DFT results

Q: What does r2SCAN on r2SCAN+rVV10 geometries give for the reaction Si-O + H2 → Si-H + H-O of one molecule with one Si-O bond in vitreous SiO₂ (at one 1.63 Å bond picked as typical, with the attacked Si bonded to 4 O, and the leaving O to 2 Si at an angle of 128° to the bond) (remark: the same calculation in r2SCAN+rVV10 missed its lab check on reaction energies; a learned potential made the glass)?
A: The energy of reaction from the separated gas molecule and glass, negative when energetically favored is 1.73 eV.

Task: estimate the harmonic transition-state theory on optB88-vdW//rev-vdW-DF2 result for CH₂CH* → CH₂* + CH* on Ir(211) (remark: the same calculation in rev-vdW-DF2 missed its lab check on barriers).
Answer: log10(kf/s⁻¹) at 200 °C -0.6, log10(kf/s⁻¹) at 300 °C 1.7, log10(kf/s⁻¹) at 400 °C 3.3 and log10 kb (s⁻¹ per site, unit coverages) at 300 °C -0.5

Task: estimate the HSE06 on r2SCAN geometries result for an In atom (with a share of the trapped electrons; neighbours O at 2.12, 2.16, 2.20 and 2.24 Å; nearest metal In at 2.87 Å; 2.98 Å from the defect) at interstitial H (charge -1; as a hydroxyl; nearest metals In at 2.7 Å, In at 2.7 Å, Ga at 2.9 Å, In at 3.0 Å and In at 3.0 Å) in amorphous indium gallium oxide with an atomic In:Ga ratio of 1:1 (remark: such values missed their lab check, which had only other elements; a learned potential made the glass; metals trap two of the electrons, and in HSE06 such forms are almost never as stable as charge +1).
Answer: QCC C_Q for In-115 171 MHz and quadrupole asymmetry parameter η 0.25

Task: estimate the PBEsol (partly with r2SCAN force constants) + T-matrix and Boltzmann transport result for Si(Ga) in zincblende gallium antimonide (charge +1, no free-carrier scattering, 1e20 defects/cm³) (remark: the same calculation in r2SCAN missed its lab check on dopants that give free carriers; the defect's scattering is probably a little low; the host's gap nearly or wholly closes in this functional).
Answer: mean defect-induced phonon scattering rate at 0.5 THz 0.013 ns⁻¹, mean defect-induced phonon scattering rate at 1 THz 0.35 ns⁻¹, mean defect-induced phonon scattering rate at 1.5 THz 11 ns⁻¹, mean defect-induced phonon scattering rate at 2 THz 28 ns⁻¹ and mean defect-induced phonon scattering rate at 3 THz 0.48 ns⁻¹

Task: estimate the r2SCAN meta-GGA result for Li(Hf) in monoclinic hafnium oxide (net spin 1 μB at charge 0 and 0 μB at charge -1) (remark: this method missed its lab check).
Answer: (0/-1) charge transition level above the VBM 0.75 eV and (0/-1) charge transition level below the CBM 3.84 eV

Task: estimate the RPBE//rev-vdW-DF2 result for the surface reaction Al(CH₃)₂Cl₂* + TiCl₃* → Ti(CH₃)Cl₃* + Al(CH₃)Cl₂* on the Al-terminated γ-TiAl(110) surface (remark: this method puts whole depositions too far uphill; may include the slab's own magnetism).
Answer: ΔE_rxn (species adsorbed separately) -0.25 eV

Q: What does HSE06 on r2SCAN geometries give for an O atom (bonded to 1 Ga and 2 Zn at 1.82 to 2.03 Å) in amorphous In-Ga-Zn-O (In:Ga:Zn = 1:1:2) (defect-free, quenched sample 3) (remark: such values missed their lab check; a learned potential made the glass)?
A: The ¹⁷O quadrupole coupling constant (C_Q) is 5.29 MHz.

Q: What does RPBE give for S substituting for Sc at the Σ5 (310)[001] symmetric tilt grain boundary in L1_2-Al₃Sc (one solute atom per 1.06 nm²) (remark: not checked against measurements; the solute relaxes over 1 Å off that site)?
A: The E_seg,min (from a substitutional site in bulk Al₃Sc, negative if bound) is -1.52 eV.

Q: What does transition-state theory on ωB97M-V//r2SCAN+rVV10 give for the reaction [C2H3O2]* + Ru(dmbd)(CO)3 → [C2H3O2]Ru(dmbd)(CO)2* + CO (Ru(dmbd)(CO)3 = tricarbonyl(2,3-dimethylbutadiene)ruthenium) at a full inhibitor layer of acetic acid (bound by AcOH + NH2* → C2H3O2* + NH3; 4.3 per nm²), less one molecule per cell, on a-Si₃N₄ with 4.3 NH₂/nm² and 4.3 NH/nm² (1.16 nm² cell, gas at 10 Pa) (remark: not checked against measurements; an unconfirmed saddle; its edge-sharing tetrahedra may be unusually reactive; one patch of a glass that a learned potential made; the slab has a lower form; with estimated vibrations)?
A: The decadic logarithm of the rate coefficient in s⁻¹ for reaction out of the adsorbed state at 250 °C is -4.9.

Q: What does HSE06 (partly with r2SCAN force constants) + T-matrix and Boltzmann transport give for Liᵢ in diamond (carbon) (charge +1, no free-carrier scattering, 1e20 defects/cm³) (remark: the same calculation in r2SCAN missed its lab check on dopants that give free carriers; from a small supercell, whose images affect the defect strongly)?
A: The average phonon-defect scattering rate at 4 THz due to force-constant changes only is 0.028 ns⁻¹, the average phonon-defect scattering rate at 6 THz due to force-constant changes only is 0.15 ns⁻¹, the average phonon-defect scattering rate at 8 THz due to force-constant changes only is 0.49 ns⁻¹, the average phonon-defect scattering rate at 12 THz due to force-constant changes only is 2.6 ns⁻¹, the average phonon-defect scattering rate at 16 THz due to force-constant changes only is 9.9 ns⁻¹ and the average phonon-defect scattering rate at 24 THz due to force-constant changes only is 41 ns⁻¹.

Task: estimate the r2SCAN meta-GGA result for slip by 1/2[1-10] on the (110) plane in zirconium nitride in Fm-3m (under 2% tensile biaxial strain in the plane) (remark: not checked against measurements).
Answer: γus (normal relaxation only) 1298 mJ/m², fraction of the full slip at which the generalized stacking fault energy peaks, relaxed only along the normal 0.35 and ideal shear strength (atoms relaxed only normal to the slip plane) 20.83 GPa

Task: estimate the ωB97M-V//ωB97X-D3(BJ) result for the electron-attachment-induced cleavage of vapor-phase GaBr₂I into neutral GaBr₂ and the atomic iodine anion (remark: not checked against measurements).
Answer: thermodynamic threshold energy at 0 K -0.18 eV

Q: What does r2SCAN meta-GGA give for a Zn atom (bonded to 4 O at 1.90 to 2.08 Å) in amorphous In-Ga-Zn-O (In:Ga:Zn = 2:1:1) (defect-free, quenched sample 7) (remark: such values missed their lab check; a learned potential made the glass)?
A: The electric quadrupole interaction constant C_Q(⁶⁷Zn) is -21.2 MHz and the quadrupole asymmetry parameter η is 0.71.

Q: What does LAK + Landauer transport give for an interstitial O atom at the 48.9° asymmetric Σ51 grain boundary (1 -4 0)/(-10 -2 7) of bcc Mo (site ranked 76 of 121 from the most stable by a learned potential, 0.81 solute atoms per nm²) (remark: the same calculation in r2SCAN missed its lab check on pure metals' clean boundaries; the solute changed the boundary's structure)?
A: The solute contribution to the specific grain boundary resistance is -0.030 fΩ m², the RA is 1.04 fΩ m², the average probability that an electron coming from the (1 -4 0) grain is reflected is 55.8 %, the average probability that an electron coming from the (-10 -2 7) grain is reflected is 53.7 % and the G/A (Landauer) is 0.5284 ×10¹⁵ S/m².

Task: estimate the PBEsol ΔSCF on HSE06 geometries result for an N atom (bonded to 3 Si at 1.76 to 1.78 Å; 1.8 Å from the defect's centre; 0.9 Å into the 4H-SiC from the interface) at a Si dangling bond (backed by two C and one N) (charge 0; spin moment 1 μB; 0.7 Å into the 4H-SiC from the interface) in a stack of SiO₂ (nitrided) on SiC (4H polytype, (11-20) plane) (remark: atoms' shifts narrowly missed their lab check; one small model of the interface; the mean of any spin-split line).
Answer: N 1s CLS vs. the same atom with the defect absent -0.02 eV

Task: estimate the r2SCAN meta-GGA result for He bound to the Al vacancy in copper dialuminide in I4/mcm (He next to 9 Al and 4 Cu).
Answer: lowest of the three local vibrational mode energies of He (host atoms fixed) 36 meV, second-lowest of the three local vibrational mode energies of He (host atoms fixed) 48 meV and vibrational quantum hν of He in a rigid host (stiffest of three modes) 52 meV

Q: What does PBE0-D3(BJ)//ωB97X-D3(BJ) give for the gas-phase dissociative ionization e⁻ + W(CO)4(SMe2) → W(CO)3(SMe2) + CO⁺ + 2 e⁻ (remark: not checked against measurements)?
A: The thermodynamic threshold energy at 0 K is 16.09 eV.

Task: estimate the HSE06 on r2SCAN geometries result for an O atom (bonded to 1 In, 1 Ga and 1 Zn; to 1 In and 3 Zn without the defect; 1.64 Å from the defect) at an O vacancy holding one H (charge +1; as H on metal; the missing O was bonded to 1 In, 1 Ga and 1 Zn; nearest metals In at 1.7 Å, Ga at 2.1 Å, Zn at 2.2 Å, Zn at 2.8 Å and Ga at 3.0 Å) in amorphous InGaZnO4 (cooled at 3 K/ps) (remark: such values missed their lab check; a learned potential made the glass).
Answer: ¹⁷O quadrupole coupling constant (C_Q) 5.17 MHz

Task: estimate the r2SCAN with HSE06 band edges result for Asᵢ in tetragonal rutile tin dioxide (in the growth that favours it most, with chemical potentials relative to the elements of 0 eV for As) (remark: a lower state may be missing; an unsure finite-size correction; not checked against measurements).
Answer: charge-state +5 formation energy (EF at the VB maximum) -5.33 eV and charge-state +4 formation energy (EF at the VB maximum) -3.46 eV

Task: estimate the RPBE//rev-vdW-DF2 result for the reaction TiF4* + SiI3* → TiF3* + SiFI3* on Si-terminated C49-TiSi2(021) (axes a < c < b) (remark: the surface itself rearranges; an adsorbate has partly split; further bonds break past the saddle).
Answer: activation energy relative to the separately adsorbed reactants 0.44 eV

Q: What does rev-vdW-DF2//r2SCAN+rVV10 give for the reaction RuO4 → RuO3* + O* on bare Pt(111) (1.07 nm² cell) (remark: not checked against measurements; its electronic state is in doubt)?
A: The energy of the adsorbed products relative to the separated reactants is -1.63 eV.

Q: What does optB88-vdW//rev-vdW-DF2 give for dissociation of adsorbed cyclo[CH₂CHCHCHCHCHCHCH] into cyclo[CHCHCHCHCHCHCHCH]* and H* on Cu(111) (remark: not checked against measurements)?
A: The ΔE_rxn (species adsorbed separately) is -0.07 eV.

Task: estimate the ωB97X-D3(BJ) result for gaseous RhF5.
Answer: electric dipole moment 1.13 D

Task: estimate the HISS result for a Ga dangling bond (backed by two As and one O) near the interface of Al2O3 on Ga-terminated GaAs(001) (0.5 Å into the GaAs from interface 2, the lower cation-terminated (001) face of GaAs against Al2O3, total charge 0, reaction: Ga• + H2O → Ga-OH + H) (remark: one path at one site in one model; the released atom ends up bonded, not free; the products have a lower arrangement; not checked against measurements).
Answer: Ea,rev 0.76 eV

Task: estimate the RPBE//rev-vdW-DF2 result for the reaction [AlH(CH3)2]3(g) + RuO4(g) → RuAl(s) + 2 Al(CH3)3(g) + 5/4 O2(g) + 3/2 H2O(g) (remark: this method missed its lab check, putting depositions too far uphill).
Answer: E_elec(products) − E_elec(reactants) -0.45 eV, ΔrG at 200 °C, pi = 1 bar for every gas -2.36 eV, ΔrG at 300 °C, pi = 1 bar for every gas -2.77 eV and ΔrG at 400 °C, pi = 1 bar for every gas -3.18 eV

Q: What does DD-r2SCAN give for Ruᵢ in corundum (alumina) (net spin 0 μB at charge +2 and 1 μB at charge +1) (remark: the carrier changes its orbital on the way; such barriers missed their lab check, and real ones can be far lower)?
A: The Marcus barrier for conduction-band electron capture by the +2 charge state is 0.51 eV.

Q: What does PBEsol on r2SCAN+rVV10 geometries give for Ruddlesden-Popper Sr₃Ti₂O₇ with 1 Al_Ti + 1 Nb_Ti in a supercell of 2 formula units (lowest arrangement found, stress-free, space group Amm2, the ideal Ruddlesden-Popper cell's axes a ≤ b) (remark: not checked against measurements)?
A: The average Born effective charge of Sr along the a axis is 2.45 e, the average Sr Born charge Z* parallel to b is 2.45 e, the Born effective charge along c averaged over all Sr ions is 2.66 e, the average Born effective charge of Ti along the a axis is 7.07 e, the average Ti Born charge Z* parallel to b is 7.07 e and the Born effective charge along c averaged over all Ti ions is 5.18 e.

Q: What does RPBE//rev-vdW-DF2 give for splitting of chemisorbed SiCl₂ into adsorbed SiCl and a chlorine adatom on Si-terminated NiSi₂(111) (remark: not checked against measurements)?
A: The ΔE_rxn (species adsorbed separately) is -0.19 eV.

Q: What does ωB97M-V//ωB97X-D3(BJ) give for gaseous NbFCl2 (name: dichlorofluoroniobium)?
A: The Nb 4d component of the MO emptied upon vertical ionization is 73 %, the Cl 3p component of the MO emptied upon vertical ionization is 22 %, the proportion of the orbital vacated on vertical ionisation lying outside the occupied shells of the free atoms is 5 % and the RMS radius of the vertically ionized orbital is 1.5 Å.

Task: estimate the B2GP-PLYP-D3(BJ)//ωB97X-D3(BJ) result for the gas-phase dissociative ionization e⁻ + TiCp → Ti⁺ + Cp + 2 e⁻ (remark: not checked against measurements; a ground state's spin is unsure).
Answer: thermodynamic threshold energy at 0 K 10.31 eV

Task: estimate the scalar-relativistic r2SCAN result for an isolated pair of neutral C and Ag atoms (lowest electronic state found).
Answer: gap from the lowest to the next electron configuration found with the atoms 1.6 Å apart 0.25 eV and gap from the lowest to the next electron configuration found with the atoms 1.8 Å apart 0.26 eV

Q: What does rev-vdW-DF2 give for Ru(cyclo[CH2CHCHCHCHCH]) adsorbed on Ru(10-11) (remark: this method missed its lab check)?
A: The formation energy, ΔE_form, using solid Ru, CH₄ gas and H₂ gas as references is 4.82 eV.